fluorinated α-Al2O3(1-102) (8.2 nm⁻² terminal F, 8.2 nm⁻² bridging F), Cl atom (bonded to Al of the surface) of reacted HfCl4 (split into Cl3Hf (on F) and Cl (on Al)), θ = 0.82 nm⁻² / PBEsol ΔSCF on r²SCAN+rVV10 geometries (remark: not checked against measurements; the surface is metastable, as it has a lower form; other products may be lower) / Cl 2p3/2 binding energy minus that of Cl bonded to Hf in gaseous HfCl4: 1.60 eV
unsupported (100) thin film of fluorite-structured CeO2 (Fm-3m) with 6 cation layers, 1 added O (peroxo) per side per 29 Å² cell / r²SCAN+rVV10 (remark: the same calculation in HSE06 missed its lab check; the k-mesh can miss a band edge) / ionisation energy I from bulk Ev (mean of top and bottom faces): 7.87 eV
the reaction O3* → O2* + O* on Ir(111) precovered with 1.9 acac per nm², 1.61 nm² cell, acac: acetylacetonate / optB88-vdW//rev-vdW-DF2 (remark: the same calculation in rev-vdW-DF2 missed its lab check on clean surfaces' barriers; no saddle was found on the path) / highest energy on the proposed pathway, relative to the vapor-phase reactant: -2.98 eV
initially bare Si0.5Ge0.5(100), with buckled dimers (p(2×2)), after adsorbing 9.8 Br per nm², 1.23 nm² cell / r²SCAN+rVV10 (remark: a rebuilt layer, which a real surface needn't reach; one random arrangement of the alloy; this method missed its lab check on level shifts) / surface-modification-induced change in vacuum level relative to the electrostatic potential at the slab center: 0.38 eV